Computed values

O vacancy with added F near the interface of SiO2 on the polar faces of GaN, 0.7 Å from the Ga-face GaN (0001) interface (interface 1) into the amorphous SiO2 by HSE06 (remark: one site in one model; this method missed its lab check) → one third of the trace of the 69Ga hyperfine tensor A, atom with the most spin, charge state 0 3246.9 MHz
sublimation 1/2 Ga2(OSiMe3)2Cl4(s) → GaC3Cl2H9OSi(g), molecular solid in P21/c, primitive cell of 2 formula units, assumed to pack like the corresponding aluminum compound by rev-vdW-DF2 (remark: this method missed its lab check on differences between like compounds) → zero-point energy contribution to the sublimation enthalpy -4.2 kJ/mol
clean Si(001)-2×1, strained by +1.5% in its plane, reaction Sb (adatom) + Si (top layer) → Sb (top layer) + Si (adatom) (incorporation of an adatom), 2.44 nm² cell by r2SCAN+rVV10 → mean adatom–host bond distance for antimony 2.58 Å, mean bond length ⟨d(Sb–host)⟩ for Sb in the first surface layer 2.62 Å
trimolybdenum silicide (No. 223), substrate-free layer, 0.78 nm thick, parallel to the (110) plane, 9 atomic layers, Si-terminated on both sides, T = 300 K, transport along [1-10] by PBEsol + non-self-consistent spin-orbit coupling on rescaled r2SCAN geometries (remark: not checked against measurements) → ballistic electrical conductance per unit transverse length 4.95 G₀/nm, Sharvin conductance per unit cross section GSh/A 0.496 ×10¹⁵ S/m², specific ballistic conductance (G/A) divided by its bulk value 0.651, conductivity relative to bulk at the same constant relaxation time 0.400
α-cristobalite SiO2(101) with 4.9 single silanols per nm², reaction O-SiMe2(NMe2)* → O-SiHMe2* + MeN=CH2 (β-hydride elimination; following O-H* + SiMe2(NMe2)2 → O-SiMe2(NMe2)* + HNMe2; the grafted Si is bonded to one O of the surface), 1.63 nm² cell by r2SCAN+rVV10 (remark: not checked against measurements) → energy of reaction to the separated products 2.42 eV, reaction energy to the adsorbed products, before desorption 2.18 eV, desorption energy of the gas-phase product 0.24 eV
hafnium zirconate (No. 7), pair made of Mg on the Hf site and H at an interstitial site, polar orthorhombic phase, Hf and Zr in alternate (001) planes, charge -1, atom: O with 2 Zr at 2.08 to 2.21 Å, 1 Hf at 2.16 Å and 1 Mg at 2.16 Å, 2.2 Å from the defect by PBEsol ΔSCF on r2SCAN geometries (remark: such values missed their lab check) → O 1s core-level shift relative to the same site in the perfect crystal -0.57 eV, O 1s binding energy minus its site-averaged value in the defect-free lattice -0.34 eV
clean Ru(0001), Cl atom (bonded to W, and to Ru of the surface; one of 2 alike) of intact adsorbed WCl5, θ = 0.99 nm⁻² by RPBE ΔSCF on r2SCAN+rVV10 geometries (remark: not checked against measurements; at best metastable, as a reacted form is lower) → Cl 2p3/2 binding energy plus the adsorbate-free surface's work function minus the 2p3/2 binding energy of Cl bonded to H in gaseous HCl -3.61 eV
CH2N_ad → CH2_ad + N_ad on RhSi(011) (MnP-type, Si-terminated, axes b < a < c) by r2SCAN+rVV10//rev-vdW-DF2 (remark: not checked against measurements) → energy of reaction with all species adsorbed separately 0.91 eV
amorphous HfO2 with 6.7 OH per nm², tetrakis(dimethylamido)hafnium adsorbed on a full inhibitor layer of ethanol (bound by EtOH + OH* → C2H5O* + H2O; 5.9 per nm²), 1.19 nm² cell by transition-state theory on r2SCAN+rVV10 (remark: not checked against measurements; one patch of a glass that a learned potential made; with estimated vibrations) → Arrhenius parameter Ea of molecular desorption at 250 °C 0.73 eV, log10(ν_des / s⁻¹) for desorption of the intact molecule at 250 °C 19.1, log10 of the molecular desorption rate constant in s⁻¹ at 150 °C 10.4, log10 of the molecular desorption rate constant in s⁻¹ at 250 °C 12.1
coherently strained Co on Ni(111) by PBEsol (remark: the same calculation in r2SCAN+rVV10 missed its lab check on wetting) → ΔE per atom for adding monolayer 1 from unstrained bulk metal (< 0 for wetting) 0.11 eV, layer 2 addition energy per atom, relative to the equilibrium bulk metal -0.07 eV, first-monolayer wetting energy per unit area relative to the bulk metal (negative = wetting) 0.33 J/m², per-atom atomization energy of the first adsorbed monolayer, to free atoms and the bare substrate 5.71 eV, energy cost per atom of placing the first monolayer in the second layer, with the substrate's top layer above it -0.15 eV
atomic Br adsorbed on Ir(111), with a quarter layer of O in fcc hollows (2×2), θ = 0.98 nm⁻² by r2SCAN+rVV10 → Bader charge on the adsorbate (net, positive for electron loss) -0.27 e, Φ(with adsorbate) − Φ(without adsorbate) 0.20 eV, absolute Hirshfeld spin moment of the adsorbate 0.00 Bohr magnetons
freestanding (100)-oriented film of rocksalt MgO (Fm-3m, 4 cation layers thick), clean slab by r2SCAN+rVV10 (remark: not checked against measurements; the k-mesh can miss a band edge) → ionisation potential averaged over the two faces 5.47 eV, electron affinity averaged over both surfaces 1.29 eV, calculated VBM–CBM gap (counting any surface states) 4.18 eV